- Bi2O2Se (I4/mmm), Be incorporated on the Bi sublattice, 1 out of 10: TASK (remark: doubtful) total magnetic moment per cell 0.112 Bohr magnetons, highest spin moment of any atom 0.027 Bohr magnetons
- CsNaPH (P3m1): DFT-HSE06 calculated direct gap Eg,dir 2.009 eV